Within LAK on r2SCAN geometries, GaP (space group F-43m) doped with 3.9×10²⁰ cm⁻³ Te occupying 1.56% of the P sublattice (periodic array of neutral dopants, at the undoped r2SCAN lattice, no spin-orbit coupling) (remark: the same calculation in HSE06 missed its lab check) is found to have a calculated band gap change of the undoped host at the same electron concentration in a jellium background of 0.001 eV.

ZnTe (F-43m) with Br on 3.12% of the Te sites (5.6×10²⁰ cm⁻³) (periodic array of neutral dopants, at the undoped r2SCAN+rVV10 lattice, no spin-orbit coupling) was studied in TASK on r2SCAN geometries (remark: the same calculation in HSE06 missed its lab check), where its calculated band gap change of the undoped host at the same electron concentration in a jellium background equals -0.024 eV.

Within HSE06 on r2SCAN geometries, the Ia-3 phase of In2O3 with selenium incorporated at 3.12% of its indium sites (9.5×10²⁰ dopants per cm³) (periodic array of neutral dopants, site beside 6 O, at the undoped r2SCAN lattice, site symmetry 1, no spin-orbit coupling) (remark: this method missed its lab check; another form is close in energy, and other methods may prefer it) is found to have a calculated band gap change of the undoped host at the same electron concentration in a jellium background of -0.108 eV, an optical bandgap increase of the undoped host with as many excess electrons in a homogeneous neutralizing background of 1.134 eV, a m*_opt (undoped host + jellium, same electron concentration) of 0.368 m₀ and an intraband plasma frequency of the pure host at equal electron doping with a homogeneous neutralizing background of 1.89 eV.

Ge:V (Fd-3m, [V] = 6.8×10²⁰ cm⁻³, 1.56% of Ge sites) (periodic array of neutral dopants, at the undoped r2SCAN lattice, no spin-orbit coupling, conduction band edge taken at L) was studied in LAK on r2SCAN geometries (remark: the same calculation in HSE06 missed its lab check), where its calculated band-gap change ΔEg for jellium hole doping of the pure host to the same carrier concentration equals 0.003 eV, its absorption-edge blueshift for the pristine host with as many holes and a uniform compensating background equals 0.581 eV, its optical effective mass of the undoped host with the same number of holes in a jellium background equals 0.297 m₀ and its unscreened plasma energy of the pristine host with as many holes and a uniform compensating background charge equals 1.78 eV.

Within HSE06 on r2SCAN geometries, Zn2SnO4 (P4122) with Cl replacing 3.12% of the O atoms, i.e. 1.5×10²¹ Cl atoms per cm³ (periodic array of neutral dopants, site beside 3 Zn and 1 Sn, at the undoped r2SCAN lattice, site symmetry 1, no spin-orbit coupling) (remark: this method missed its lab check) is found to have a calculated band gap change of the undoped host at the same electron concentration in a jellium background of -0.165 eV, an optical bandgap increase of the undoped host with as many excess electrons in a homogeneous neutralizing background of 1.274 eV, a m*_opt (undoped host + jellium, same electron concentration) of 0.440 m₀ and an intraband plasma frequency of the pure host at equal electron doping with a homogeneous neutralizing background of 2.20 eV.

Within HSE06 on r2SCAN geometries, substitutionally H-doped MgZnO2 (Pmc21, 6.25% of O sites, 2.6×10²¹ cm⁻³) (ordered alloy, periodic array of neutral dopants, site beside 2 Mg and 2 Zn, at the undoped r2SCAN lattice, site symmetry m, no spin-orbit coupling) (remark: this method missed its lab check; another form is close in energy, and other methods may prefer it) is found to have a calculated band gap change of the undoped host at the same electron concentration in a jellium background of -0.304 eV, an optical bandgap increase of the undoped host with as many excess electrons in a homogeneous neutralizing background of 1.417 eV, a m*_opt (undoped host + jellium, same electron concentration) of 0.547 m₀ and an intraband plasma frequency of the pure host at equal electron doping with a homogeneous neutralizing background of 2.58 eV.